At the DFT (r2SCAN) level, GeP4 [No. 14] shows an unscreened intraband plasma energy of 2.04 eV, an unscreened plasma energy (minimum over polarisation directions) of 1.58 eV, a solar absorptivity of the opaque material of 52 %, a luminous transmittance T_lum for a 10 nm thin film of 21 %, a width of the photon-energy range with hyperbolic dispersion of 0.00 eV and a mean imaginary dielectric constant ε₂ due to interband transitions at wavelengths of 800 to 2500 nm of 18.